Computed values

| formula | symmetry | case | theory | remark | result |
|---|---|---|---|---|---|
| Cl-covered Ru(0001) (4.0 Cl atoms per nm² on the terrace) | - | etch step *RuCl + *Cl → RuCl2(g) (the Ru is an adatom, and takes Cl from the terrace), 1.01 nm² surface cell | r2SCAN+rVV10 | the open-shell product is less sure | ZPE correction to ΔE_r to the separated products -0.04 eV |
| quartz (silicon dioxide) | P3₂21 | interstitial platinum (Ptᵢ), spin magnetic moments of 1 and 0 μB in charge states +1 and 0, respectively | HSE06 | - | mass-weighted atomic displacement between the relaxed +1 and 0 charge states 8.45 amu^½ Å; largest atomic displacement between the +1 and 0 charge states 0.41 angstrom |
| SiO₂/Si(001) stack | - | added F atom (bonded to 1 Si at 1.57 Å; 3.9 Å into the amorphous SiO2 from the interface) at an O dangling bond (backed by one Si) with F in place of the O (charge 0; 3.9 Å into the amorphous SiO2 from the interface) in a stack | HSE06 | one small model of the interface | ground-state intrinsic atomic orbital (IAO) charge on the fluorine atom -0.54 e |
| Cl on O's site in amorphous InGaZnO4 of low density (5.53 g/cm³) | - | at an O site originally bonded to Ga at 1.87 Å, In at 2.11 Å, In at 2.24 Å, In at 2.42 Å | HISS | a learned potential made the glass; not checked against measurements; one site in one model; includes a lasting rearrangement of the glass | energy of the oxygen vacancy filling reaction with half a molecule of Cl₂ (defect charge 0 unfilled and +1 filled, Fermi level at the conduction band minimum, negative if favoured) -0.84 eV; energy of the oxygen vacancy filling reaction with half a molecule of Cl₂ (defect charge +2 unfilled and +1 filled, Fermi level at the conduction band minimum, negative if favoured) -1.82 eV |
| shorted SrNbO₃(001)/PbZr₀.₅Ti₀.₅O₃(001)/SrNbO₃(001) MFM stack (tetragonal P4mm ferroelectric, SrO electrode termination) | - | 17 cation planes thick, ending in (Zr,Ti)O2, ordered alloy, cubic perovskite SrNbO3 strained to fit the film, abrupt single-domain model | PBEsol with a finer k-mesh on r2SCAN+rVV10 geometries | the same calculation in r2SCAN+rVV10 missed its lab check; sensitive to the k-mesh; carriers spilled into the film in r2SCAN+rVV10, so barriers and fields reflect a pinned band edge, not the interface; includes any change in the interface's bonding | change in electron Schottky barrier height on polarization reversal (P away from minus toward the electrode) 0.85 eV |
| dissociation step *Mo(OH)Cl₄ → *MoCl₄ + *OH on the (111) facet of Mo | - | - | optB88-vdW//rev-vdW-DF2 | the same calculation in rev-vdW-DF2 missed its lab check; the path may rise further; only an estimate, as no saddle converged; further bonds break past the saddle | intrinsic activation energy of the surface step, from the adsorbed reactant 0.01 eV |
| TiN(111), with a full layer of NH in the places of the next N | - | band of the skeletal bend at NH bonded to three Ti (mixed with the antisymmetric Ti-N stretch of NH bonded to three Ti; Ti-N stretch of NH bonded to three Ti; 21 modes per cell), cell area 0.9 nm² | r2SCAN+rVV10 | such values missed their lab check in r2SCAN+rVV10; an idealized termination; less sure, as it couples to atoms that were held | intensity-weighted band center in the harmonic approximation 466 cm^-1; harmonic wavenumber after deuteration (H → D) 442 cm^-1 |
| pristine (0001) facet of Co | - | ordered monolayer of the carboxylic acid C3H6O2 (R-COOH → RCOO* + ½ H2, R = ethyl) | optB88-vdW on rev-vdW-DF2 geometries | not checked against measurements; a small difference, which magnifies errors | grafting energy per additional molecule between grafting densities of 3.81 and 4.76 nm⁻² (negative = favourable) -1.6 eV; grafting energy per additional molecule between grafting densities of 4.76 and 5.44 nm⁻² (negative = favourable) -0.6 eV |
| N-adsorbed Si-terminated CoSi₂(111) surface of the fluorite phase, 1 N atom per cell | - | termination with the outermost layer 0.77 Å above the (Co) layer beneath it, 147 Å² surface supercell | LAK + Boltzmann transport | the same calculation in r2SCAN missed its lab check on pure metals | diffusivity of surface scattering, 1 - p (0 if perfectly specular) 0.729; surface-scattering contribution to the resistivity–thickness product per surface, thick-film limit 13.89 μΩ cm nm; diffuse scattering cross-section per defect, σ_diff 63.3 Å²; Δ(ρt) relative to the clean surface, per defect per nm² 12.06 μΩ cm nm |
| coherent interface of C54 TiSi2(001) with O-terminated α-quartz SiO2(0001) | - | SiO₂ strained -2.9% and -3.4% to fit a 1:1 ratio of surface cells at 0.1° rotation, in the setting with a shortest and c longest | RPBE | the same calculation in r2SCAN missed its lab check; an idealized interface; the partner is strained, as a thick film wouldn't be; the bare oxygen-rich face may have a lower form; its electronic or magnetic state is unsure | work of separation along the original interface plane, each face keeping its interfacial atoms 5.30 J m⁻² |
| adsorbed CH₂CCH₂ on Al/Ir-terminated IrAl(110) | - | - | optB88-vdW//rev-vdW-DF2 | the same calculation in rev-vdW-DF2 missed its lab check on binding energies | ΔG_ads (harmonic approximation, 200 °C, 10 Pa) -0.36 eV; ΔG_ads (harmonic approximation, 300 °C, 10 Pa) -0.09 eV; ΔG_ads (harmonic approximation, 400 °C, 10 Pa) 0.18 eV |
| Ir(111) slab with a p(2×2) array of O adatoms in threefold fcc positions (¼ monolayer) | - | C atom (in C5MoO5; bonded to O, and to O and Ir of the surface) of reacted Mo(CO)6 (split into C5MoO5 (on Ir and O) and CO (on Ir)), θ = 0.98 nm⁻² | r2SCAN+rVV10 | other products may be lower | d(C–O) 1.26 angstrom; C–O(surf) bond length 1.27 angstrom; C–Ir(surf) bond length 2.07 angstrom; height above the topmost non-hydrogen atom of the adsorbate-free surface 0.8 angstrom |
| gas-phase reaction RuCp2 + SiH(NH2)3 → RuHCp + Si(NH2)3(cyclo[CHCHCHCHCH]) | - | second reactant: a molecular model of a hydride on nitride; surface modeled: silicon nitride | PBE0-D3(BJ)//ωB97X-D3(BJ) | not checked against measurements | heat of reaction ΔH at 298 K 340.3 kJ mol⁻¹ |
| gas-phase reaction La(iPr-amd)3 + H2O → La(OH)(iPr-amd)2 + HiPr-amd | - | iPr-amd: N,N'-diisopropylacetamidinato | PBE0-D3(BJ) | not checked against measurements; the saddle lies below the separated products; the reactants first form a complex; the barrier from the reactants' complex may be much higher | apparent enthalpy barrier of the single step at 298 K, relative to infinitely separated reactants -63.8 kJ mol⁻¹; single-step activation entropy from isolated reactants at T = 298 K, p = 1 bar -173 J/(mol K) |
| Si(111), with one H on each top Si atom, then modified (added HCl: 3.5 per nm²) | - | recoil ejection of SiCl3 from the surface, kick along the outward normal to the group SiCl3 as a whole, which has 1 Si-Si bond to the surface and whose Si lies 1.10 Å below the highest atom, 1.15 nm² cell at 0 K, one trajectory after a recoil of 3.779 eV | r2SCAN molecular dynamics | - | vertical displacement of SiCl₃ at 22.79 fs 0.51 angstrom; vertical displacement of SiCl₃ at 49.19 fs 1.02 angstrom; vertical displacement of SiCl₃ at 82.19 fs 1.52 angstrom; vertical displacement of SiCl₃ at 137.19 fs 2.01 angstrom |
| a-InZnO (In:Zn = 1:3) | - | O atom (bonded to 1 In and 3 Zn; 3.98 Å from the defect) at an O vacancy (charge 0; the missing O was bonded to 2 In and 2 Zn; nearest metals In at 1.4 Å, Zn at 2.1 Å, In at 2.7 Å, Zn at 3.2 Å and Zn at 3.3 Å) | r²SCAN | such values missed their lab check; a learned potential made the glass; includes a lasting rearrangement of the glass; the sign means little, as η is near 1 | ¹⁷O NMR quadrupolar coupling parameter C_Q -1.49 MHz; asymmetry parameter of the nuclear quadrupole interaction 0.90 |
| reconstructed hydroxylated (0001) surface of hexagonal La₂O₃, carrying OH groups, following adsorption of 3.3 HF per nm² | - | 1.20 nm² surface cell | r2SCAN+rVV10 | a rebuilt layer, which a real surface needn't reach | q_F from Bader charge analysis, averaged over added F with 2 La in the first coordination shell -0.83 e; mean F-La bond length for added F bonded to 2 La 2.470 angstrom |
| a-Al₂O₃ (7.2 OH/nm²) | - | tricarbonyl(cycloheptatriene)molybdenum adsorbed on a full inhibitor layer of (dimethylamino)trimethylsilane (bound by SiMe3(NMe2) + H* → SiC3H9* + C2H7N; 2.7 per nm²), 1.11 nm² supercell | r2SCAN+rVV10 | not checked against measurements; one patch of a glass that a learned potential made; the slab has a lower form | non-dissociative adsorption energy (negative if bound) -0.83 eV |
| bare Cu(100) | - | reaction BuSH → SH* + C4H9* (BuSH = butanethiol), 1.01 nm² cell | r2SCAN+rVV10 | this method missed its lab check on barriers | E_TS − E_IS, with the adsorbed state as initial state (IS) 0.86 eV; transition-state energy referenced to the reactants at infinite separation -0.39 eV |
| reaction of adsorbed H₂O with adsorbed Cl to give adsorbed HCl and adsorbed OH on Ni-terminated δ-Ni₂Si(100), indexed with b < a < c | - | - | harmonic transition-state theory on optB88-vdW//rev-vdW-DF2 | the same calculation in rev-vdW-DF2 missed its lab check on barriers | lg(k_rev/s⁻¹) at 300 °C, site-normalised, unit coverages 13.0 |
| amorphous indium gallium zinc oxide with an atomic ratio of In:Ga:Zn = 5:1:3 | - | O atom (bonded to 2 In and 2 Zn; 3.87 Å from the defect) at interstitial H (charge -1; as H on metal; nearest metals In at 1.9 Å, In at 1.9 Å, In at 2.5 Å, In at 2.8 Å and Zn at 3.3 Å) | HSE06 on r2SCAN geometries | such values missed their lab check; a learned potential made the glass; usually not the lowest form at this charge | ¹⁷O NMR quadrupolar coupling parameter C_Q 2.23 MHz |
| the gas-phase dissociative ionization e⁻ + RuHCl → RuCl + H⁺ + 2 e⁻ | - | - | PBE0-D3(BJ)//ωB97X-D3(BJ) | not checked against measurements; a ground state's spin is unsure | thermochemical threshold at 0 K 15.99 eV |
| a-HfO₂ with 6.7 OH/nm² | - | reaction O-H* + AlCl3 → O-AlCl2* + HCl (first ligand exchange), 1.19 nm² surface cell | ωB97M-V//r2SCAN+rVV10 | r2SCAN+rVV10 missed its lab check on barriers; a higher saddle may lie on the way; a more strongly bound state lies off this path; one patch of a glass that a learned potential made | surface reaction barrier from the adsorbed reactant, E_act 0.91 eV; max(E_j − E_i) over all states i and later states j of the reaction path, including the desorbed state 1.01 eV |
| gaseous GaCpMe2⁺ | - | doublet, cation of: (cyclopentadienyl)dimethylgallium | ωB97X-D3(BJ) | - | Hirshfeld charge of the gallium atom 0.61 e; q_Hirshfeld(Cp) 0.49 e; sum of Hirshfeld atomic charges within each CH3 ligand -0.04 e; Hirshfeld spin on Ga 0.02; Hirshfeld spin population on the Cp ligand 0.97; sum of Hirshfeld atomic spin populations within each CH3 ligand 0 |
| a-Si₃N₄ slab terminated by NH₂ (4.3 nm⁻²) and NH (4.3 nm⁻²) | - | reaction N-H* + Ru(EtCp)(dmpd) → N-Ru(dmpd)* + EtCpH (Ru(EtCp)(dmpd) = (2,4-dimethylpentadienyl)(ethylcyclopentadienyl)ruthenium) at a full inhibitor layer of acetic acid (bound by AcOH + NH2* → C2H3O2* + NH3; 4.3 per nm²), less one molecule per cell,, 1.16 nm² supercell | r2SCAN+rVV10 | a spectator ligand has slipped on or left its metal; one patch of a glass that a learned potential made; the slab has a lower form | net Bader charge of the reacting N atom at the TS -2.03 e; net Bader charge of the reacting H atom at the TS 0.00 e; net Bader charge of the reacting Ru atom at the TS 0.87 e; net Bader charge of the reacting C atom at the TS -0.08 e |
| reaction Si2H6* + I* → SiH3SiH2* + HI* on Si-terminated ZrSi2(021) (axes c < a < b) | - | - | harmonic transition-state theory on r2SCAN+rVV10//rev-vdW-DF2 | the same calculation in rev-vdW-DF2 missed its lab check on barriers; a pose with a barely broken bond is lower; the path may rise further; only an estimate, as no saddle converged | lg(k_f/s⁻¹) at 200 °C, site-normalised, unit coverages 0.2; lg(k_f/s⁻¹) at 300 °C, site-normalised, unit coverages 2.3; lg(k_f/s⁻¹) at 400 °C, site-normalised, unit coverages 3.8 |
| B-substituted wurtzite AlN (8.33% of all cation sites) with substitution limited to every second c-plane cation layer | - | stress-free Al₄₄B₄N₄₈ supercell, lowest-barrier unconstrained polarization reversal pathway found in 48 f.u. | HSE06 on r2SCAN+rVV10 geometries | - | calculated bandgap energy (at the transition state) 5.3 eV |
| amorphous indium gallium zinc oxide with an atomic ratio of In:Ga:Zn = 2:2:1 | - | O atom (of a hydroxyl; neighbours Zn at 2.09 Å (which has 4 O), In at 2.16 Å (6 O), Zn at 2.18 Å (6 O); H at 0.977 Å; 0.98 Å from the defect) at interstitial H (charge +1; as a hydroxyl; nearest metals Zn at 2.4 Å, Zn at 2.6 Å, In at 2.7 Å, In at 2.7 Å and In at 2.8 Å) | HSE06 ΔSCF on r2SCAN geometries | a learned potential made the glass; without the cell's charged background, about 0.2 eV higher per unit of positive charge | O 1s core-level shift (CLS) from the mean O binding energy in the pristine film 1.58 eV |
| surface decomposition of SiH₂N(CH₃)₂* to SiHN(CH₃)₂* + H* on the Si termination of tetragonal-phase MoSi₂(112) | - | - | harmonic transition-state theory on optB88-vdW//rev-vdW-DF2 | the same calculation in rev-vdW-DF2 missed its lab check on barriers; the surface itself rearranges | lg(k_rev/s⁻¹) at 300 °C, site-normalised, unit coverages 6.6 |
| gas-phase reaction Cd(NEt2)2 → CdH(NEt2) + EtN=CHMe | - | - | ωB97M(2)//PBE0-D3(BJ) | not checked against measurements | one-step activation enthalpy at 298 K 175.2 kJ mol⁻¹ |
| NbN/Al₀.₇₅Y₀.₂₅N/NbN stack in short circuit ((0001)-oriented wurtzite film, Nb-terminated (111) electrodes) | - | film thickness 8 cation layers, ordered zigzag chains of the minor cation, B1-NbN constrained to the film's in-plane lattice, abrupt junctions, one domain, polarization away from the junction considered | r2SCAN+rVV10 | not checked against measurements; the electrode is strained by up to 7.4%; an electrode reconstructed | number of contacts from film N to electrode Nb, normalized by interface area 10.7 per nm²; minimum distance between N in the film and Nb in the electrode 2.02 angstrom; average contact length d_avg from nitrogen in the film to niobium in the electrode 2.09 angstrom; number of contacts from film Al to electrode Nb, normalized by interface area 24.2 per nm²; minimum distance between Al in the film and Nb in the electrode 3.03 angstrom; average contact length d_avg from aluminum in the film to niobium in the electrode 3.24 angstrom |
| hydroxylated monoclinic ZrO2(-111), with 4.5 bridging OH per nm² | - | surface Zr atom (bonded to 6 O, and to N of the adsorbate; 1.2 Å below the adsorbate-free surface's top heavy atom) beside intact adsorbed SiMe3(NHSiMe3), coverage 0.75 per nm² | r2SCAN ΔSCF on r2SCAN+rVV10 geometries | its lab check passed, but had no case like this; a bond of the surface opens; less sure for a transition metal in a compound | Zr 3d5/2 binding energy shift relative to the substrate peak 0.24 eV; initial-state term of ΔE_B(Zr 3d5/2) relative to the substrate line 0.26 eV; relaxation contribution to the Zr 3d5/2 chemical shift with respect to the substrate peak -0.02 eV |